Relaxed structures from a DFT study of Cu on Zn's site next to Mg on Zn's site in ZnO (P63mc)

They can include metastable forms, forms that only their symmetry keeps from distorting, and reference structures, such as a clean host or a free molecule. Many lattices were held, and may come from another functional. Learned potentials proposed many of the starting structures, and made any amorphous part.

A supercell with the defect (1 Cu, 1 Mg, 70 O and 68 Zn atoms, net moment 1 μB), relaxed in HSE06:
140
Lattice="0 11.2078 -5.2115 8.0885 -8.4059 -5.2115 -8.0885 -8.4059 -5.2115" pbc="T T T"
O 0.003 -9.333 -13.661
O -0.003 -3.733 -13.674
Zn 0.009 -7.464 -13.027
Zn -1.613 -4.666 -13.028
Zn 1.607 -4.672 -13.031
Zn -3.235 -1.869 -13.032
Zn -0.001 -1.873 -13.028
Zn 3.233 -1.871 -13.035
O -1.617 -10.27 -11.054
O 1.618 -10.273 -11.05
O -3.236 -7.47 -11.052
O -3.23 -1.876 -11.052
O 3.24 -1.864 -11.053
O -4.852 0.909 -11.054
O 1.621 0.935 -11.051
O 4.867 0.939 -11.052
O -0.005 -13.08 -11.048
O -0.001 -7.472 -11.046
O 3.24 -7.473 -11.046
O -1.616 -4.672 -11.05
O 1.617 -4.666 -11.049
O 0.002 -1.868 -11.049
O -1.62 0.933 -11.05
Cu -6.494 1.864 -10.46
Mg -0.012 -14.936 -10.429
Zn -1.617 -12.135 -10.428
Zn 1.61 -12.14 -10.428
Zn 0 -9.338 -10.422
Zn -1.618 -6.539 -10.422
Zn 1.62 -6.536 -10.43
Zn -3.235 -3.741 -10.423
Zn 0 -3.736 -10.421
Zn 3.236 -3.734 -10.427
Zn -4.847 -0.945 -10.419
Zn -1.618 -0.936 -10.424
Zn 1.62 -0.934 -10.425
Zn 4.856 -0.931 -10.426
Zn -3.244 1.857 -10.424
Zn 0 1.866 -10.426
Zn 3.24 1.868 -10.428
Zn 6.472 1.884 -10.425
O -1.618 -12.143 -8.446
O 1.616 -12.143 -8.446
O -3.235 -9.341 -8.447
O 0 -9.341 -8.443
O 3.237 -9.34 -8.443
O -4.853 -6.538 -8.446
O -1.62 -6.539 -8.442
O 1.616 -6.537 -8.447
O 4.851 -6.535 -8.447
O -6.472 -3.733 -8.445
O -3.236 -3.739 -8.443
O -0.002 -3.736 -8.443
O 3.235 -3.734 -8.447
O 6.47 -3.729 -8.449
O -4.849 -0.939 -8.441
O -1.617 -0.935 -8.444
O 1.618 -0.933 -8.445
O 4.855 -0.93 -8.448
O -6.464 1.869 -8.424
O -3.235 1.867 -8.445
O 0 1.868 -8.446
O 3.238 1.868 -8.448
O 6.475 1.87 -8.448
O -4.86 4.668 -8.45
O -1.62 4.672 -8.444
O 1.616 4.67 -8.446
O 4.854 4.669 -8.448
Zn -4.851 -10.278 -7.817
Zn -1.618 -10.275 -7.818
Zn 1.618 -10.276 -7.819
Zn 4.854 -10.275 -7.822
Zn -3.238 -7.474 -7.819
Zn 0 -7.472 -7.82
Zn 3.233 -7.47 -7.823
Zn -4.856 -4.671 -7.818
Zn -1.618 -4.672 -7.816
Zn 1.618 -4.67 -7.821
Zn 4.854 -4.666 -7.822
Zn -6.47 -1.865 -7.818
Zn -3.233 -1.871 -7.816
Zn 0.001 -1.867 -7.819
Zn 3.238 -1.866 -7.823
Zn 6.474 -1.861 -7.822
Zn -4.856 0.933 -7.819
Zn -1.618 0.934 -7.819
Zn 1.619 0.936 -7.821
Zn 4.857 0.938 -7.821
Zn -3.241 3.736 -7.823
Zn -0.002 3.736 -7.82
Zn 3.236 3.737 -7.82
Zn -1.616 6.539 -7.822
Zn 1.62 6.537 -7.821
O -6.508 -7.464 -5.846
O -3.246 -7.48 -5.838
O -0.005 -7.473 -5.839
O 3.231 -7.473 -5.842
O 6.472 -7.462 -5.838
O -4.86 -4.679 -5.837
O -1.621 -4.674 -5.835
O 1.616 -4.671 -5.84
O 4.854 -4.669 -5.842
O -3.235 -1.873 -5.835
O 0 -1.869 -5.838
O 3.237 -1.868 -5.844
O -1.617 0.934 -5.838
O 1.616 0.937 -5.841
O -3.232 3.743 -5.841
O -0.001 3.738 -5.84
O 3.234 3.736 -5.84
O 1.619 6.538 -5.84
O -1.604 6.556 -5.84
O 0.036 9.374 -5.845
Zn -4.871 -6.554 -5.219
Zn -1.626 -6.544 -5.213
Zn 1.614 -6.539 -5.215
Zn 4.847 -6.539 -5.218
Zn -3.242 -3.743 -5.213
Zn -0.002 -3.738 -5.214
Zn 3.235 -3.736 -5.217
Zn -4.852 -0.934 -5.213
Zn -1.619 -0.934 -5.214
Zn 1.621 -0.932 -5.222
Zn 4.853 -0.933 -5.214
Zn -3.234 1.873 -5.215
Zn -0.002 1.871 -5.209
Zn 3.235 1.868 -5.214
Zn -1.615 4.681 -5.217
Zn 1.617 4.67 -5.213
Zn 0.015 7.485 -5.213
O -3.236 -3.738 -3.233
O 0.002 -3.731 -3.23
O 3.236 -3.74 -3.238
O -1.614 -0.933 -3.231
O 1.627 -0.931 -3.245
O -0.004 1.872 -3.228
Zn 0.011 -1.859 -2.625
Zn -1.625 0.935 -2.605
Zn 1.619 0.933 -2.609
Zn -0.003 3.745 -2.604
